PBEsol gives In8P7As (#42) a m_e* of 0.04 mₑ.
r2SCAN gives Mg6OsS6O2 (I4/mmm) a hole effective mass m_h* harmonically averaged over directions of 1.710 mₑ.
PBEsol gives Ba3Al2In4 (#12) (at a pressure of 3 GPa) an average volume per atom of 28.8 Å^3/atom.
r2SCAN predicts that cesium uranyl chloride (Cs2UO2Cl4) (#12) (under biaxial strain of +2.25% in the (001) plane, other dimensions fixed) has a static dielectric constant κ of 6.7.
r2SCAN gives RbIrSbO6 (#149) (sheared by +1.8% between the [11-20] and [0001] axes) a maximum local spin moment of 1.519 μB, a total energy per atom referenced to zero strain of 0.252 meV/atom and a shear component of the stress tensor of 0.248 GPa.
PBEsol predicts that V3As2 (#83) (biaxial ε_∥ = -1.5%, (110) plane) has a N(E) within ~0.4 eV of E_F of 0.809 states/eV per atom, a spin polarization near E_F of 8.93 %, a maximum local spin moment of 0.864 μB, a total energy per atom referenced to zero strain of 6.331 meV/atom and an average of the two in-plane principal stresses (tension taken as positive) of -4.689 GPa.
PBEsol predicts that Ti3Pt2Ni (P21/m) has a heat of formation of -0.76 eV atom⁻¹.
MACE-MPA-0 (machine-learned potential) predicts that Pb6Se5S (#189) has an average volume per atom of 30.0 Å^3/atom.